{"formula": "zinc-blende silicon carbide", "case": "B_C-H_i associate, 3C polytype, charge +1, spin 1/2, about C2v symmetry, nucleus: Si with 1 H at 1.72 Å, 3 C at 1.84 to 1.89 Å and 1 B at 2.03 Å, 2.03 Å from the atom with the most spin, mean of 2 alike", "xc": "r²SCAN on HSE06 geometries", "remark": "probably depends on the cell's size; the isotropic part lacks core polarization", "isotropic part of the ²⁹Si hyperfine tensor [MHz]": 11.1, "silicon-29 dipolar hyperfine coupling constant (A∥ − A_iso)/2 [MHz]": -0.42}